Computed values

r²SCAN run on layered hexagonal (held flat) AlN with Zn on 16.7% of the cation sites and Si on 16.7% of the cation sites, clamped to the wurtzite phase's (0001) plane at 0% biaxial strain, one quasi-random Al32Zn8Si8N48 cell (remark: not checked against measurements) finished: energy relative to the wurtzite film = 511.1 meV per formula unit
LDA run on (Zn, Ti) co-doped layered hexagonal AlN with 8.33% Zn and 8.33% Ti on the cation sites, layers held flat, on a wurtzite-phase (0001) template at +3% epitaxial strain, single quasirandom Al40Zn4Ti4N48 supercell (remark: not checked against measurements) finished: energy relative to the wurtzite film = 129.0 meV per formula unit
PBEsol run on (Ca, Hf) co-doped layered hexagonal AlN with 8.33% Ca and 8.33% Hf on the cation sites, layers held flat, on a wurtzite-phase (0001) template at +3% epitaxial strain, single quasirandom Al40Ca4Hf4N48 supercell (remark: not checked against measurements) finished: energy relative to the wurtzite film = 143.1 meV per formula unit
r2SCAN+rVV10 run on layered hexagonal phase of ZnO with a calcium cation fraction of 8.33%, constrained to stay flat, on a wurtzite-phase (0001) template at +3% epitaxial strain, single quasirandom Zn44Ca4O48 supercell (remark: not checked against measurements) finished: energy relative to the wurtzite film = 92.0 meV per formula unit
HSE06 on r2SCAN+rVV10 geometries run on layered hexagonal (held flat) GaN with Mg on 16.7% of the cation sites and Si on 16.7% of the cation sites, clamped to the wurtzite phase's (0001) plane at -2% biaxial strain, one quasi-random Ga32Mg8Si8N48 cell (remark: not checked against measurements) finished: energy relative to the wurtzite film = 616.7 meV per formula unit
r2SCAN+rVV10 run on layered hexagonal (held flat) AlN with Zn on 16.7% of the cation sites and Zr on 16.7% of the cation sites, clamped to the wurtzite phase's (0001) plane at +3% biaxial strain, one quasi-random Al32Zn8Zr8N48 cell (remark: not checked against measurements) finished: energy relative to the wurtzite film = 149.9 meV per formula unit
r2SCAN+rVV10 run on layered hexagonal (held flat) AlN with Mg on 16.7% of the cation sites and Si on 16.7% of the cation sites, clamped to the wurtzite phase's (0001) plane at +2% biaxial strain, one quasi-random Al32Mg8Si8N48 cell (remark: not checked against measurements) finished: energy relative to the wurtzite film = 299.2 meV per formula unit
LDA run on (Ca, Ti) co-doped layered hexagonal AlN with 8.33% Ca and 8.33% Ti on the cation sites, layers held flat, on a wurtzite-phase (0001) template at -1% epitaxial strain, single quasirandom Al40Ca4Ti4N48 supercell (remark: not checked against measurements) finished: energy relative to the wurtzite film = 401.1 meV per formula unit
HSE06 on r2SCAN+rVV10 geometries run on (Zn, Zr) co-doped layered hexagonal AlN with 8.33% Zn and 8.33% Zr on the cation sites, layers held flat, on a wurtzite-phase (0001) template at -1% epitaxial strain, single quasirandom Al40Zn4Zr4N48 supercell (remark: not checked against measurements) finished: energy relative to the wurtzite film = 422.3 meV per formula unit
PBEsol run on layered hexagonal phase of GaN with a lutetium cation fraction of 33.3%, constrained to stay flat, on a wurtzite-phase (0001) template at -2% epitaxial strain, single quasirandom Ga32Lu16N48 supercell (remark: not checked against measurements) finished: energy relative to the wurtzite film = 422.9 meV per formula unit
r2SCAN+rVV10 run on layered hexagonal AlN, held flat, with Si substituted on 6.25% of cation sites and 2.08% of cation sites left vacant for charge compensation, on a wurtzite-phase (0001) template at +3% epitaxial strain, single quasirandom Al44Si3N48 supercell (remark: not checked against measurements) finished: energy relative to the wurtzite film = 206.4 meV per formula unit
r2SCAN+rVV10 run on layered hexagonal phase of AlN with an yttrium cation fraction of 33.3%, constrained to stay flat, on a wurtzite-phase (0001) template at +2% epitaxial strain, single quasirandom Al32Y16N48 supercell (remark: not checked against measurements) finished: energy relative to the wurtzite film = 236.6 meV per formula unit
HSE06 on r2SCAN+rVV10 geometries run on (Zn, Zr) co-doped layered hexagonal GaN with 16.7% Zn and 16.7% Zr on the cation sites, layers held flat, on a wurtzite-phase (0001) template at 0% epitaxial strain, single quasirandom Ga32Zn8Zr8N48 supercell (remark: not checked against measurements) finished: energy relative to the wurtzite film = 365.8 meV per formula unit
PBEsol run on layered hexagonal phase of AlN with an yttrium cation fraction of 8.33%, constrained to stay flat, on a wurtzite-phase (0001) template at +2% epitaxial strain, single quasirandom Al44Y4N48 supercell (remark: not checked against measurements) finished: energy relative to the wurtzite film = 232.4 meV per formula unit
r²SCAN run on layered hexagonal AlN, held flat, with Hf substituted on 6.25% of cation sites and 2.08% of cation sites left vacant for charge compensation, on a wurtzite-phase (0001) template at -1% epitaxial strain, single quasirandom Al44Hf3N48 supercell (remark: not checked against measurements) finished: energy relative to the wurtzite film = 427.7 meV per formula unit